DFT results

| Crystal | Space group | Case | Functional | Remark | Volume per atom [Å³ per atom] |
|---|---|---|---|---|---|
| tetragonal Ti2MnFePd2Al2 | P-4m2, no. 115 | - | GGA-PBEsol | - | 13.4 |
| orthorhombic Ru6Al5P | Immm, no. 71 | - | HSE | - | 12.8 |
| CdBi2S4 | R-3m | -1.5% uniaxial strain along [1-100] | HSE06+D3 | - | 24.4 |
| tetragonal Ga5Al2Sb7 | I-4m2, no. 119 | +1.2% uniaxial strain along [001] | PET-MAD-S 1.6+D3(BJ) (machine-learned potential) | - | 28.7 |
| tetragonal Zn8In | I4/mmm, no. 139 | - | PET-OMat-S (machine-learned potential) | - | 16.4 |
| hexagonal PtPd15 | P-6m2, no. 187 | - | SevenNet-l3i5 (machine-learned potential) | - | 15.5 |
| tetragonal Ni5LiP | P4/mmm, no. 123 | +3% uniaxial strain along [110] | GGA-PBEsol | - | 11.0 |
| orthorhombic ZnGaNO | Pca21, no. 29 | - | MACE-MPA-0 (machine-learned potential) | - | 12.1 |
| trigonal Cd3Mg3S2Se4 | P3m1, no. 156 | - | HSE | - | 26.4 |
| Ca3Cr2O7 | I4/mmm | - | r²SCAN | not the ground state | 11.2 |
| HgGe2SnS4 | Cmmm | - | r²SCAN | - | 21.3 |
| Sc2InSe | R3m | - | r²SCAN | - | 22.6 |